Calculated properties

crystal	space group	case	method	workfunction [eV]
Au9HgSn2	C2	(100) surface plane, film thickness 4.4 Å	PBE+D3(BJ)	4.75